Simulation summary

Compound  Symmetry  Case  Functional  Result
Mo1 S6 Sn2  #12  +2% uniaxial strain along [100], other dimensions held  rev-vdW-DF2  calculated band-gap energy 0.00 eV
Ge2 Pt1 Zr1  #31  +4.5% shear strain between [010] and [100]  PBEsol+SOC  electronic density of states near the Fermi level (within about 0.2 eV) 0.413 states/eV per atom